Calculated properties

monoclinic zirconium oxide, Zr-site Cd (CdZr), net spin 1 μB at charge +1 and 0 μB at charge 0; DD-r2SCAN (remark: the same atoms are lower as another defect; the host also self-traps holes; such values missed their lab check); vertical optical ionization energy, hole to the valence band, initial charge state +1: 2.44 eV
rutile TiO2 (P42/mnm), Ni on Ti's site, net spin 1 μB at charge -1 and 2 μB at charge -2; DFT (r2SCAN) (remark: depends on the cell's size; the host also self-traps holes; such energies were too low in their lab check); vertical optical ionization energy, hole to the valence band, initial charge state -1: 1.54 eV
InGaZnO4 (P2/m), N on O's site next to Sn on In's site, with its cations ordered, on the In site with 6 O neighbours at a mean 2.19 Å and the O site with 1 Ga + 3 In neighbours at a mean 2.15 Å, net spin 1 μB at charge +3 and 2 μB at charge +2, in a metastable form at charge +2; DD-r2SCAN (remark: it has rearranged away from the named sites; one charge is never the lowest (negative U); the pair isn't bound at some charges; such values missed their lab check); vertical electron photoionization energy of the defect in charge state +2: 2.25 eV; E_em^vert (h⁺ capture, initial q = +2): 1.84 eV
monoclinic hafnium dioxide (P2_1/c), Fe in an interstitial position (Fe_i), net spin 2 μB at charge 0 and 1 μB at charge -1; DD-r2SCAN (remark: a lower electronic state was found; such values missed their lab check); vertical electron photoionization energy of the defect in charge state -1: 1.66 eV
wurtzite GaN (P63mc), interstitial Ta, net spin 0 μB at charge +3 and 1 μB at charge +2; DFT (r2SCAN) (remark: the same atoms are lower as another defect; such energies were too low in their lab check); vertical electron photoionization energy of the defect in charge state +2: 1.25 eV; E_em^vert (h⁺ capture, initial q = +2): 1.12 eV
ordered Hf0.5Zr0.5O2 (Pc), Zr-site Al (AlZr), net spin 1 μB at charge 0 and 0 μB at charge -1; hybrid DFT (HSE06) (remark: the same atoms are lower as another defect; the host also self-traps holes; such energies were too low in their lab check); vertical optical ionization energy, hole to the valence band, initial charge state 0: 2.54 eV
HfSiO4 (I41/amd), Si on Hf's site, net spin 1 μB at charge -1 and 0 μB at charge -2; DFT (r2SCAN) (remark: such energies were too low in their lab check); vertical electron photoionization energy of the defect in charge state -2: 2.76 eV; E_em^vert (h⁺ capture, initial q = -2): 3.23 eV
cubic diamond (carbon), W at a substitutional site (WC), net spin 0 μB at charge -2 and 1 μB at charge -3; hybrid DFT (HSE06) (remark: an unsure charge correction; such energies were too low in their lab check); vertical electron photoionization energy of the defect in charge state -3: 0.45 eV; E_em^vert (h⁺ capture, initial q = -3): 4.84 eV
alpha-Al2O3 (R-3c), Si on Al's site next to interstitial H, net spin 1 μB at charge -1 and 0 μB at charge -2, in a metastable form at charge -2; hybrid DFT (HSE06) (remark: such energies were too low in their lab check); vertical electron photoionization energy of the defect in charge state -2: 2.71 eV; E_em^vert (h⁺ capture, initial q = -2): 5.41 eV
A-lanthanum(III) oxide, La-site Ti (TiLa), net spin 1 μB at charge +2 and 0 μB at charge +1; DD-r2SCAN (remark: the host also self-traps holes; such values missed their lab check); vertical optical ionization energy, hole to the valence band, initial charge state +2: 2.29 eV
cubic yttrium(III) oxide, Y-site Ni (NiY), on the Y site with 6 O neighbours at a mean 2.28 Å, net spin 2 μB at charge -1 and 1 μB at charge -2, in a metastable form at charge -2; DD-r2SCAN (remark: such values missed their lab check); vertical electron photoionization energy of the defect in charge state -2: 2.92 eV
β-gallia (C2/m), pair made of O-site N and a missing Ga atom (NO–VGa), on the Ga site with 4 O neighbours at a mean 1.84 Å and the O site with 3 Ga neighbours at a mean 1.87 Å, net spin 0 μB at charge +2 and 1 μB at charge +1; DFT (r2SCAN) (remark: one charge is never the lowest (negative U); the same atoms are lower as another defect; it has rearranged away from the named sites; such energies were too low in their lab check); vertical electron photoionization energy of the defect in charge state +1: 2.78 eV
c-silicon, pair made of Au at a substitutional site and the Si self-interstitial (Au_Si–Si_i), net spin 0 μB at charge +1 and 1 μB at charge 0; hybrid DFT (HSE06) (remark: it has rearranged away from the named sites; one charge is never the lowest (negative U); such energies were too low in their lab check); vertical electron photoionization energy of the defect in charge state 0: 0.30 eV; E_em^vert (h⁺ capture, initial q = 0): 0.84 eV
h-boron nitride (P6_3/mmc), N-site O (ON), net spin 0 μB at charge +1 and 1 μB at charge 0; hybrid DFT (HSE06) (remark: such energies were too low in their lab check); vertical electron photoionization energy of the defect in charge state 0: 2.26 eV; E_em^vert (h⁺ capture, initial q = 0): 3.28 eV
diamond-cubic germanium, pair made of C at a substitutional site and C at a substitutional site (CGe–CGe), net spin 1 μB at charge -1 and 0 μB at charge -2; DFT (r2SCAN) (remark: the spin is unsure; the pair isn't bound at some charges; one charge would lose its carrier to a band; such energies were too low in their lab check); vertical electron photoionization energy of the defect in charge state -2: 0.05 eV; E_em^vert (h⁺ capture, initial q = -2): 0.39 eV
tetragonal rutile stannic oxide, missing Sn atom (VSn), net spin 2 μB at charge -2 and 1 μB at charge -3; DFT (r2SCAN) (remark: one charge is never the lowest (negative U); such energies were too low in their lab check); vertical electron photoionization energy of the defect in charge state -3: 0.91 eV; E_em^vert (h⁺ capture, initial q = -3): 0.87 eV
zincblende Si0.5Ge0.5, pair made of Si-site Sb and a missing Si atom (SbSi–VSi), an ordered alloy, net spin 2 μB at charge -1 and 1 μB at charge -2; HISS (remark: the same atoms are lower as another defect; the spin is unsure; it has rearranged away from the named sites; such values missed their lab check); vertical optical ionization energy, hole to the valence band, initial charge state -1: 1.30 eV
B4 zinc(II) oxide, pair made of Zn-site Mg and a missing O atom (MgZn–VO), net spin 1 μB at charge +1 and 0 μB at charge 0; hybrid DFT (HSE06) (remark: one charge is never the lowest (negative U); the pair isn't bound at some charges; such energies were too low in their lab check); vertical electron photoionization energy of the defect in charge state 0: 2.14 eV; E_em^vert (h⁺ capture, initial q = 0): 0.40 eV
calcium fluoride (Fm-3m), missing F atom (VF), net spin 1 μB at charge 0 and 0 μB at charge -1; DFT (r2SCAN) (remark: such energies were too low in their lab check); vertical electron photoionization energy of the defect in charge state -1: 1.73 eV; E_em^vert (h⁺ capture, initial q = -1): 6.30 eV
zinc-blende GaAs (F-43m), Sn on Ga's site next to a vacancy of As, net spin 0 μB at charge 0 and 1 μB at charge -1; DD-r2SCAN (remark: the same atoms are lower as another defect; such values missed their lab check); vertical electron photoionization energy of the defect in charge state -1: 0.60 eV; E_em^vert (h⁺ capture, initial q = -1): 0.74 eV
wurtzite AlN (P63mc), Re on Al's site, net spin 1 μB at charge -1 and 0 μB at charge -2, in a metastable form at charge -1; DFT (r2SCAN) (remark: a lower electronic state was found; such energies were too low in their lab check); vertical electron photoionization energy of the defect in charge state -2: 1.76 eV; E_em^vert (h⁺ capture, initial q = -2): 3.14 eV; vertical optical ionization energy, hole to the valence band, initial charge state -1: 4.89 eV
cubic gallium(III) phosphide, Ga-site Pd (PdGa), net spin 1 μB at charge -2 and 0 μB at charge -3; HISS (remark: such values missed their lab check); vertical electron photoionization energy of the defect in charge state -3: 0.39 eV; E_em^vert (h⁺ capture, initial q = -3): 2.16 eV; vertical optical ionization energy, hole to the valence band, initial charge state -2: 2.53 eV
4H-silicon carbide (P6_3mc), pair made of Si-site As and C-site Cl (AsSi–ClC), on the hexagonal site of C and the hexagonal site of Si, net spin 0 μB at charge 0 and 1 μB at charge -1; HISS (remark: depends on the cell's size; such values missed their lab check); vertical electron photoionization energy of the defect in charge state -1: 0.97 eV; E_em^vert (h⁺ capture, initial q = -1): 2.71 eV
α-quartz silicon dioxide (P3_221), pair made of Si-site Zr and the O self-interstitial (Zr_Si–O_i), net spin 0 μB at charge 0 and 1 μB at charge -1; HISS (remark: a lower electronic state was found; such values missed their lab check); vertical electron photoionization energy of the defect in charge state -1: 7.83 eV; E_em^vert (h⁺ capture, initial q = -1): 1.14 eV
zincblende cadmium telluride, Cd-site Os (OsCd), net spin 2 μB at charge 0 and 3 μB at charge -1; hybrid DFT (HSE06) (remark: the spin is unsure; a lower electronic state was found; such energies were too low in their lab check); vertical electron photoionization energy of the defect in charge state -1: 0.38 eV; E_em^vert (h⁺ capture, initial q = -1): 1.13 eV
α-quartz germanium oxide (P3_121), missing O atom (VO), net spin 0 μB at charge +2 and 1 μB at charge +1; hybrid DFT (HSE06) (remark: one charge is never the lowest (negative U); such energies were too low in their lab check); vertical electron photoionization energy of the defect in charge state +1: 4.58 eV; E_em^vert (h⁺ capture, initial q = +1): 1.00 eV